DFT results

K2AgF4 in P21/c, (11-1) surface, ending in KF over F, F, KF and 2 Ag, from the bulk band edges by DFT-HSE06 -> CBM depth below vacuum 3.81 eV